DFT results

[r2SCAN] triclinic InO₅RhTi (P1̄): volume = 11.5 Å³/atom